Compound; Space group; System; Functional; Remark; Result; lab value
C40 CrSi2; P6_222; -2% strain applied along the [11-20] axis; HSE06; -; "theoretical smallest valence-to-conduction band gap at the same k-point 1.680 eV; strain energy 6.679 meV per atom; uniaxial stress σ (positive in tension) -9.339 GPa"; unstrained CrSi2 (P6222): smallest direct gap 0.67 eV (optical absorption)
MgAuNb; P6_3/mmc; -; AM05; -; formation energy per atom -0.09 eV atom⁻¹; -
Ga2CS; I-42d; -; SevenNet-l3i5 (machine-learned potential); -; min. optical phonon freq. at Γ (imag. as negative) 100.9 cm^-1; -
LiSbS2; Pnma; under an applied pressure of 3 GPa; GW (G0W0 from PBEsol); -; theoretical band gap E_g 2.52 eV; -
Hf2S; P6_3/mmc; -; r2SCAN; -; theoretical band gap E_g 0.00 eV; -
V2Ta4Ge5; Ibam; -; r2SCAN; -; electronic DOS in a window of about ±0.4 eV centered on the Fermi energy 0.543 states/eV per atom; -
AlMn2B2 MAB phase; Cmmm; (001) in-plane biaxial strain of +2.4%; r2SCAN+rVV10; -; total magnetic moment per atom 0.22 μB/atom; -
InSc2YN4; Pmmm; -; PBEsol; doubtful; "relative permittivity ε_r (electronic contribution, averaged over directions) 10.66; n_avg (long-wavelength limit, mean over directions) 3.264"; -
Al2HfF8; C2/m; -; PBEsol; doubtful; mean distance to the closest neighbouring atom 1.930 angstrom; -
Ga2ZrF8; C2/m; in the unit cell of TiGa2F8; PBEsol; -; hole effective mass (harmonic mean over directions) 1.722 m_e; -
MoNb4Ge3; I4/mcm; -; PET-MAD-S 1.6 (machine-learned potential); -; bulk modulus 174 GPa; -
ZnAuAgSiTe4; I-4; -; HSE06; -; theoretical band gap E_g 0.63 eV; -
Sn3VSe8; P2/m; -; rev-vdW-DF2; -; volume per atom 24.5 Å³ per atom; -
Zr5Co2SiGe3; P3m1; -; v2-sregTM; -; "electronic DOS in a window of about ±0.4 eV centered on the Fermi energy 0.641 states/eV per atom; near-E_F spin polarization -9.11 %; max. atomic spin moment m_s 1.285 Bohr magnetons"; -
Ag4MgCaSi2S8; Amm2; -; PBEsol; -; volume per atom 21.8 Å³ per atom; -
In2AlMnSr; P4/mmm; -; PBEsol; "not the ground state; doubtful"; "ρ 5.696 g/cm^3; mean distance to the closest neighbouring atom 2.619 angstrom; length of lattice vector a 4.979 angstrom; cell parameter along the c axis 4.693 angstrom; average of the 12 shortest interatomic distances from the Sr site 3.454 angstrom"; -
Ga2In2Te3S; Cmmm; -; r2SCAN; -; formation energy per atom -0.41 eV atom⁻¹; -
Al2Cd2O4Se; P-3m1; -; rev-vdW-DF2; -; theoretical band gap E_g 0.00 eV; -
AgF2H; R-3m; ε_biax = +2% in the (0001) plane, all other strains zero; PBEsol; -; CBM effective mass 0.56 m_e; -
WRuO5; C2/c; -; LDA; -; theoretical band gap E_g 0.00 eV; -
AuCuV10; C2/m; -; PET-OMat-S (machine-learned potential); -; volume per atom 13.7 Å³ per atom; -
MoSrPO2; P4/mmm; -; PET-OMAD-S (machine-learned potential); without LO-TO splitting; top zone-centre optical mode 468 cm^-1; -
Zn3Mg3S2Se4; Cm; -; MACE-MPA-0 (machine-learned potential); -; formation energy per atom -1.03 eV atom⁻¹; -
C4H3N3; Pc; at 1.5 GPa; optB88-vdW; -; theoretical smallest valence-to-conduction band gap at the same k-point 4.308 eV; -
Pd2B; P63/mmc; -; r2SCAN-L; -; formation energy per atom -0.08 eV atom⁻¹; -
LaScSe3; P2_1/m; -; SevenNet-l3i5 (machine-learned potential); -; formation energy per atom -1.82 eV atom⁻¹; -
C12H14N4O6Hg; P-1; -; PBEsol+D3; doubtful; hole effective mass (harmonic mean over directions) 3.120 m_e; -
TiPt2TeSe5; Cm; -; MACE-MPA-0 (machine-learned potential); doubtful: it relaxed to a cell whose proportions differ from the given one's by over 8%; formation energy per atom -0.56 eV atom⁻¹; -
pentaerythritol (C5H12O4); -; under an applied pressure of 8 GPa; HSE06+D3; -; theoretical band gap E_g 7.11 eV; -
Ti3CrCN; Amm2; on the lattice of Ti3MoCN; HSE06; -; theoretical band gap E_g 0.00 eV; -
KRb2As; P6_3/mmc; ε_biax = +1% in the (0001) plane, all other strains zero; HSE06; -; "theoretical smallest valence-to-conduction band gap at the same k-point 0.558 eV; strain energy 0.724 meV per atom; avg. in-plane stress (+ = tension) 0.323 GPa"; -
AlW3; P4/mmm; -; r2SCAN-L; -; electronic DOS in a window of about ±0.2 eV centered on the Fermi energy 0.692 states/eV per atom; -